When the surface reaction RuF5* + B* ⟶ RuF4* + BF* on the Ru(0001) slab is calculated with r2SCAN+rVV10//rev-vdW-DF2 (remark: the same calculation in rev-vdW-DF2 missed its lab check; further bonds break past the saddle), the activation barrier from the separately adsorbed reactants is 0.79 eV.
When the reaction of adsorbed cyclo[CCH2CH(O)CHCHCH] with adsorbed O to adsorbed cyclo[CCHCH(O)CHCHCH] and OH on Mo(110) is calculated with RPBE//rev-vdW-DF2, the activation barrier from the separately adsorbed reactants is 1.48 eV.
When the surface reaction CCHCHC* + O* ⟶ CCHCC* + OH* on the Rh(211) slab is calculated with rev-vdW-DF2 (remark: this method missed its lab check; the barrier may be too low, as DFT didn't follow the whole path), the activation barrier from the separately adsorbed reactants is 1.62 eV.
We ran rev-vdW-DF2 on the surface reaction C2H2* + O* ⟶ CHC* + OH* on the Ir(111) slab (remark: this method missed its lab check) and found that its activation barrier from the separately adsorbed reactants is 1.72 eV.